First-principles data

HgGeS (P3m1) by r2SCAN + SOC (remark: The undoped crystal's own electrons and holes change the coefficient by 10 μV/K or more up to 10¹⁸ per cm³ at 600 K and up to 10¹⁹ at 900 K, and the second set's often at heavier doping and lower temperature too. Those values hang on the gap, and on giving electrons and holes the same relaxation time. r2SCAN usually makes a gap too narrow. HSE06 gives these bands a gap of 0.94 eV) -> undoped Seebeck coefficient (600 K) -242 μV/K, undoped Seebeck coefficient (900 K) -166 μV/K